DFT results

| formula | symmetry | system | lab value | method | remark | result |
|---|---|---|---|---|---|---|
| BaAs2O6(010) surface | C2/c, monoclinic | 2 O termination above As, from the bulk band edges | - | r2SCAN meta-GGA | - | ionization potential (IP) 8.30 eV |
| HfZrO4 | Pc, monoclinic | complex of a La atom occupying a Zr lattice site and a missing O atom, an ordered alloy | - | HSE06 hybrid DFT | - | metastable transition level ε(-2/-1) measured from the VBM 5.24 eV; metastable transition level ε(-2/-1) measured down from the CBM 0.34 eV; metastable transition level ε(-3/-2) measured from the VBM 5.16 eV; metastable transition level ε(-3/-2) measured down from the CBM 0.42 eV |
| corundum-type In2O3(01-12) surface | R-3c, rhombohedral | O termination above In, from the bulk band edges | In2O3 (Ia-3): electron affinity = 4.3 eV | r2SCAN meta-GGA | - | electron affinity 4.74 eV |
| 4H-SiC | P6_3mc, hexagonal | complex of a Cl atom occupying a C lattice site and a N atom occupying a C lattice site | - | HSE06 hybrid DFT | - | transition level ε(-1/0) measured from the VBM 3.06 eV; transition level ε(-1/0) measured down from the CBM 0.08 eV |
| Mo3SCl7 | P3m1, trigonal | - | - | r²SCAN+U+rVV10 | - | vertical distance between the top and bottom atoms of a layer 2.89 Å; layer strain upon isolation from the bulk 0.0 %; repeat distance per layer in the bulk 5.82 Å; minimum interlayer atom–atom distance 3.59 Å |
| NdRhSi3 | I4mm | (100) surface, ending in NdRhSi3 over NdRhSi3 | - | r2SCAN meta-GGA | - | surface energy per unit area 1.22 J/m² |
| monoclinic Ga2O3 | - | Pd in an interstitial position | - | DD-RSH-CAM | further charges may be stable | luminescence band width at room temperature for capture of a hole by the defect with charge +1 0.77 eV |
| anhydrite (CaSO4) | Cmcm, orthorhombic | native O interstitial | - | DD-RSH-CAM | - | transition level ε(0/+1) measured from the VBM 3.27 eV; transition level ε(0/+1) measured down from the CBM 7.56 eV; transition level ε(-1/0) measured from the VBM 4.99 eV; transition level ε(-1/0) measured down from the CBM 5.84 eV; transition level ε(-2/-1) measured from the VBM 7.10 eV; transition level ε(-2/-1) measured down from the CBM 3.73 eV |
| defect spinel Zn2Ti3O8 | - | native Ti interstitial | - | r²SCAN with HSE06 band edges | further charges may be stable | unpaired-spin count for q = +4 0.00; unpaired-spin count for q = +3 1; unpaired-spin count for q = +2 2; unpaired-spin count for q = +1 3 |
| MnSc2O4 | Fd-3m | (111) surface, ending in half a plane of Sc over Mn | - | r²SCAN+U | - | surface energy per unit area 1.67 J/m² |
| AlN | - | complex of a Si atom occupying an Al lattice site and a missing N atom | - | HSE06 hybrid DFT | - | transition level ε(+1/+2) measured from the VBM 3.14 eV; transition level ε(+1/+2) measured down from the CBM 2.45 eV; transition level ε(0/+1) measured from the VBM 3.72 eV; transition level ε(0/+1) measured down from the CBM 1.88 eV; transition level ε(-1/0) measured from the VBM 4.76 eV; transition level ε(-1/0) measured down from the CBM 0.84 eV |
| rutile TiO2 | - | missing Ti atom | - | r2SCAN meta-GGA | sensitive to the host's soft mode; the host may rearrange around v_Ti(0) | metastable transition level ε(-1/0) measured from the VBM 0.64 eV |
| BaIrO3(010) surface | C2/c, monoclinic | a half-occupied layer of Ba2Ir2 termination above O | - | r2SCAN meta-GGA | - | surface relaxation Δz of the outer Ir atoms (relative to the slab center, outward positive) -0.72 Å; surface relaxation Δz of the outer Ba atoms (relative to the slab center, outward positive) -0.14 Å |
| cubic BaSnO3(110) surface | - | a half-occupied layer of O termination above BaSnO, from the bulk band edges | BaSnO3 (Pm-3m): ionisation energy = 7.01 eV | HSE06 hybrid DFT | - | ionization potential (IP) 7.54 eV |
| Fe0.25Co0.75Si | P2_13, cubic | substitutionally disordered alloy | - | r2SCAN meta-GGA | - | average volume per atom 10.6 A^3/atom |
| ScFeGe(0001) surface | P-62m, hexagonal | Fe3Ge2 termination above Sc3Ge and, on the other side, Sc3Ge termination above Fe3Ge2 | - | r2SCAN meta-GGA | - | mean specific surface energy 1.88 J/m²; mean direction-averaged surface stress (tensile positive) 1.9 N/m |